Simulation summary

compound; symmetry; system; functional; remark; result; experiment
UBi2O6; No. 12; -; r2SCAN; -; net magnetization 0.00 μ_B/atom; -
Zr(HPO4)F2; P2; -; HSE06; -; computed smallest valence-to-conduction band separation at the same k-point 6.36 eV; -
V3O4; Fmmm; -; a test of r2SCAN+U's magnetic order (no splitting calculated); not an altermagnet; HSE06 mean altermagnetic band splitting 0.000 eV; -
Ti4Li6Te9; No. 164; -; r2SCAN; -; formation enthalpy -0.93 eV per atom; -
NbFeO2F4; No. 156; -; r2SCAN+U+rVV10; -; "ρ_calc 3.42 g/cm^3; energy relative to the most stable decomposition products 44 meV per atom"; -
TaZn2Y2N5; No. 1; -; r2SCAN; -; net magnetization 0.00 μ_B/atom; -
Pd2NiIn; Fm-3m; (331) surface, no spin; PBEsol; -; specific surface energy 1.62 J/m²; -
VCaO2; No. 166; -; r2SCAN+U; -; atomic volume 11.6 Å³ per atom; -
TiSi2O5; No. 1; -; r2SCAN+U; -; "ρ_calc 2.76 g/cm^3; energy relative to the most stable decomposition products 65 meV per atom"; -
L21 GaFeNi2; -; (111) surface plane; r2SCAN; -; specific surface energy 2.03 J/m²; -
GaS2; No. 115; -; r2SCAN+rVV10; -; computed VBM–CBM gap 0.00 eV; -
SnAlCuF7; No. 1; -; r2SCAN+rVV10; -; atomic volume 13.3 Å³ per atom; -
Fe2MnGe2; No. 51; -; r2SCAN; -; "G 71 GPa; elastic modulus 175 GPa"; -
Li5Mn3Fe2N5; Pmn21; -; LDA; -; atomic volume 9.0 Å³ per atom; -
CoMnSe3; Pmn21; -; r2SCAN+rVV10; -; atomic volume 18.1 Å³ per atom; -
V7Mg3Si5O20; No. 12; (10-1) surface plane; r2SCAN+U; -; specific surface energy 2.12 J/m²; -
PtIr2O6; P21/c; -; r2SCAN; -; formation enthalpy -0.83 eV per atom; -
SnMo2O6; P21/c; -; r2SCAN+U+rVV10; -; formation enthalpy -2.04 eV per atom; -
RuInO4; No. 109; -; r2SCAN; -; "maximum altermagnetic splitting ΔE_max 0.46 eV; average AM spin splitting 0.102 eV; energy of the lowest non-altermagnetic order relative to the lowest altermagnetic order 16.1 meV per magnetic atom"; -
Pb3O2; Pmmn; -; r2SCAN+rVV10; -; net magnetization 0.00 μ_B/atom; -
MnIrSi; Pnma; -; r2SCAN; -; "G 92 GPa; elastic modulus 236 GPa"; -
NiCo3Fe4; No. 229; double counting: fixed, bands: pbesol, kelvin: 600; PBEsol+DMFT at 600 K with a fixed double counting; -; "spectral weight on magnetic ions normalised to the total at the poorer edge of the DMFT energy gap, assigned 0 if there is no gap or a broad band sets it 0.00 %; DMFT lasting moment m averaged over the Fe sites 2.42 Bohr magnetons"; -
Sn3Sr; No. 164; NM calculation; r2SCAN+rVV10; -; atomic volume 33.7 Å³ per atom; -
GaFe3Mn8Li4O16; No. 115; -; r2SCAN+U; -; "energy gain of the lowest magnetic state found (collinear or noncollinear) over the trial's own order 16.1 meV per magnetic atom; energy gain of noncollinear order at fixed geometry 14.2 meV per magnetic atom; ∠(Si, Sj) for the closest spins that are neither parallel nor antiparallel 124 deg; energy gain of noncollinear order over the lowest collinear state 16.1 meV per magnetic atom; noncoplanar stabilization energy relative to the most stable coplanar or collinear spin configuration 0.0 meV per magnetic atom; stabilization energy of the lowest collinear or noncollinear state relative to the ferromagnet 213 meV per magnetic atom"; -
Mn3SiO8; No. 164; -; r2SCAN; -; "site magnetic moment (max.) 2.39 Bohr magnetons; spontaneous magnetization 0.00 T; FM stabilisation energy against the most favourable competing order -14 meV per magnetic atom"; -
InAu2LaO4; No. 146; -; r2SCAN; -; atomic volume 16.4 Å³ per atom; -
Bi2CaO4; No. 12; -; r2SCAN+rVV10; -; bulk modulus K 56 GPa; -
Ga5Cr3Sr; No. 129; -; r2SCAN; -; "ρ_calc 6.03 g/cm^3; energy relative to the most stable decomposition products 63 meV per atom; E_coh 3.17 eV per atom; Fermi-level density of states 0.32 per eV per atom"; -
V6Hf2LaSr7O24; No. 166; double counting: following, bands: r2scan, kelvin: 600; r2SCAN+DMFT at 600 K, paramagnetic; -; "DMFT-calculated electronic gap of the paramagnet 0.0 eV; DMFT long-time local moment along one axis in the paramagnetic state, maximum over sites 0.74 Bohr magnetons; maximum instantaneous local moment along a single axis (DMFT) 1.61 Bohr magnetons"; -
monoclinic InSe; C2/m; -; HSE06; -; computed VBM–CBM gap 1.58 eV; InSe (ε and β): band gap 1.25 eV (298 K, direct, approximate)
Sn3TiSb5; No. 6; -; PBEsol; -; formation enthalpy -0.13 eV per atom; -
FeSb; No. 57; -; r2SCAN; -; atomic volume 18.5 Å³ per atom; -